{"formula": "ZrSnS₂TeSe", "case": "two-dimensional crystal", "xc": "HSE03", "remark": "doubtful: the step to a band edge, which was taken from another method's bands, may not hold here", "work function [eV]": 5.5}